monoclinic As2Se3 [P21/c], W on As's site, on the 4e site with 3 Se neighbours at a mean 2.43 Å
functional: r2SCAN+rVV10
Q$_{Bader}$(W), q = +3: 1.46 e
Q$_{Bader}$(W), q = +2: 1.39 e
Q$_{Bader}$(W), q = 0: 1.32 e
Q$_{Bader}$(W), q = -3: 1.22 e

rock-salt PbSe [Fm-3m], interstitial W
functional: r2SCAN+rVV10
Q$_{Bader}$(W), q = +4: 1.18 e
Q$_{Bader}$(W), q = +3: 1.04 e